DFT results

According to DFT (r2SCAN), orthorhombic CaYIr$_2$Ga (space group #44) (applied [001]–[100] shear of +1.5%) (remark: without LO-TO splitting) has an ω$_{max}$(Γ) of 231 cm-1.
According to PET-MAD-S 1.6 (machine-learned potential), AlB2-type titanium diboride (space group #191) (+2.4% (10$\bar{1}$0) biaxial strain) (remark: without LO-TO splitting) has an ω$_{max}$(Γ) of 797 cm-1.
At the DFT (PBEsol) level, Au2AgAl (space group R-3m) (remark: without LO-TO splitting) shows an ω$_{max}$(Γ) of 322 cm-1.
At the PET-MAD-S 1.6+D3(BJ) (machine-learned potential) level, rhombohedral In$_5$NP$_2$As$_2$ (space group #160) (at p = 1 GPa) (remark: without LO-TO splitting) shows an ω$_{max}$(Γ) of 532 cm-1.
According to DFT-LDA, monoclinic MgAgF$_4$ (space group #14) (remark: without LO-TO splitting) has an ω$_{max}$(Γ) of 500 cm-1.
According to DFT (r2SCAN), monoclinic CsHTe (space group #11) (remark: without LO-TO splitting) has an ω$_{max}$(Γ) of 2072 cm-1.
According to DFT (PBEsol), trigonal ScGa$_3$N$_3$As (space group #156) (remark: without LO-TO splitting) has an ω$_{max}$(Γ) of 605 cm-1.
At the DFT (PBEsol) level, cubic HfZrMoCu (space group #216) (remark: without LO-TO splitting) shows an ω$_{max}$(Γ) of 198 cm-1.